Calculated properties

When In2TeSe (space group P63mc) is calculated with r²SCAN (remark: doubtful: it includes the strain energy of another functional's geometry), the formation energy per atom is -0.55 eV/atom. When SnSi5C3Ge3 (space group Cm) is calculated with rSCAN (remark: doubtful: it includes the strain energy of another functional's geometry), the formation energy per atom is 0.34 eV/atom.